DFT results

compound & system & theory & remark & energy change on moving the solute from a substitutional site in bulk Rh to the segregation site [eV] \\
\hline
Mg at the Σ7 (321)[-111] symmetric tilt grain boundary in fcc Rh & substituting for Rh 2.4 Å from the boundary plane, one solute atom per 0.81 nm² & DFT (r2SCAN) & this method missed its lab check & -0.02 \\